crystal; space group; case; theory; result
Li2Ba3Ag2Au2; I4/mmm; wavelength: 530, thickness: 10; DFT (PBE); minimum plasma frequency over polarization directions 3.54 eV
LiSb2; P4/mmm; -; r2SCAN meta-GGA; "minimum plasma frequency over polarization directions 8.01 eV; solar absorptance of a flat surface 9 %; plasmonic quality factor −ε_1/ε_2 at 300 nm 2.23; reflectance R at λ = 300 nm 71 %; visible light transmittance of a film 10 nm thick 28 %; 300 nm reflectivity contrast between light polarizations 23 points"
cubic perovskite SrNbO3; -; -; r2SCAN meta-GGA; "minimum plasma frequency over polarization directions 4.81 eV; solar absorptance of a flat surface 34 %; plasmonic quality factor −ε_1/ε_2 at 633 nm 5.26; reflectance R at λ = 633 nm 83 %; visible light transmittance of a film 10 nm thick 97 %; 633 nm reflectivity contrast between light polarizations 0 points"
Lu2H3Br2; R-3m; -; r²SCAN+rVV10; "minimum plasma frequency over polarization directions 1.09 eV; solar absorptance of a flat surface 70 %; plasmonic quality factor −ε_1/ε_2 at 633 nm 0.00; reflectance R at λ = 633 nm 16 %; luminous transmittance T_lum at a film thickness of 10 nm 73 %"
half-Heusler MgPdSb; -; -; r2SCAN meta-GGA; "minimum plasma frequency over polarization directions 6.27 eV; solar absorptance of a flat surface 36 %; visible light transmittance of a film 200 nm thick 12 %"
Cu2BeAl; Fm-3m; -; r2SCAN meta-GGA; "minimum plasma frequency over polarization directions 8.35 eV; solar absorptance of a flat surface 31 %; plasmonic quality factor −ε_1/ε_2 at 800 nm 5.84; reflectance R at λ = 800 nm 92 %; visible light transmittance of a film 10 nm thick 34 %"
Y3C3SCl; C2/m; wavelength: 633, thickness: 10; r²SCAN+rVV10; "minimum plasma frequency over polarization directions 0.18 eV; width of the transparency window above the lowest plasmon 0.00 eV; reflectance R at λ = 633 nm 41 %; plasmonic quality factor −ε_1/ε_2 at 633 nm 0.00; lightness L* 69; a* (redness/greenness) 1"
zinc acetylide (ZnC2); P-3m1; wavelength: 633, thickness: 10; r2SCAN meta-GGA; "minimum plasma frequency over polarization directions 0.33 eV; reflectance R at λ = 633 nm 37 %; plasmonic quality factor −ε_1/ε_2 at 633 nm 0.00; lightness L* 60; a* (redness/greenness) 17; colour coordinate b* -9"